Simulation summary

Within MACE-MPA-0 (machine-learned potential), Zn$_3$SSe$_2$ (space group Cmc2$_1$) ((100)-plane biaxial strain: -4.5%) is found to have a strain energy per atom of 30.24 meV per atom and an avg. in-plane stress (+ = tension) of -4.549 GPa. Nd2Ir2O7 (space group Fd-3m) (+3% biaxial strain in the (001) plane) was studied in SevenNet-l3i5 (machine-learned potential), where its strain energy per atom equals 19.04 meV per atom and its avg. in-plane stress (+ = tension) equals 7.745 GPa. layered alpha-LiAlO$_2$ (uniaxially strained by +1% along [0001]) was studied in rigid-ion Morse (force field), where its strain energy per atom equals 0.614 meV per atom and its longitudinal stress in uniaxial tension (+) or compression (−) equals 2.463 GPa. Na$_6$BiSbO$_8$ (space group P2) ((100)-plane biaxial strain: -1.5%) was studied in PBEsol, where its strain energy per atom equals 2.800 meV per atom and its avg. in-plane stress (+ = tension) equals -2.164 GPa. rock-salt LaP ((001)-plane biaxial strain: -1.5%) was studied in PBE, where its strain energy per atom equals 7.492 meV per atom and its avg. in-plane stress (+ = tension) equals -2.971 GPa. Within GFN1-xTB (tight binding), PdNi$_3$Si$_4$ (space group Pm) (under biaxial strain of +1.5% in the (001) plane, other dimensions fixed) (remark: doubtful: it relaxed to a cell whose proportions differ from the given one's by over 8%) is found to have a strain energy per atom of 4.470 meV per atom and an avg. in-plane stress (+ = tension) of 3.194 GPa. A-type La$_2$O$_3$ (under biaxial strain of -2.4% in the (0001) plane, other dimensions fixed) was studied in PET-OMat-S+D3(BJ) (machine-learned potential), where its strain energy per atom equals 20.59 meV per atom and its avg. in-plane stress (+ = tension) equals -8.968 GPa. Within MACE-MPA-0 (machine-learned potential), InAlN$_2$ (space group P3m1) (uniaxially strained by +3% along [0001]) is found to have a strain energy per atom of 9.407 meV per atom and a longitudinal stress in uniaxial tension (+) or compression (−) of 7.736 GPa.